tetragonal NbTiBa2O6 in P4/mmm, no. 123 | DFT-PBEsol | density of states within about 0.4 eV of the Fermi energy 0.213 states/eV per atom
orthorhombic NiPt3Co4 in Immm, no. 71, (010) slab, thickness t = 7.5 Å | DFT (r2SCAN) | surface formation energy 2.26 J/m^2
LaNiBN in P4/nmm, (100) surface, 7.4 Å film | WC (remark: doubtful: it includes the strain energy of another functional's geometry) | surface formation energy 1.90 J/m^2
tetragonal ThOPo in P4/nmm, no. 129, two-dimensional structure, 1 ML | HISS | E_vac − E_CBM 4.07 eV